Calculated properties

formula; symmetry; method; remark; computed energy gap [eV]
ClCu4I3; #215; B3PW91; doubtful: differences from other cells or methods may come from unequal k-meshes, smearings or other settings; 2.58